DFT results

GGA-PBE predicts that orthorhombic Ti2NbTaSi4 (No. 47) (-0.8% (010) biaxial strain) (remark: doubtful: the k-mesh, or the interpolation on it, may be too coarse) has a density of states N(E) averaged over approximately EF ± 0.2 eV of 0.530 states/eV per atom.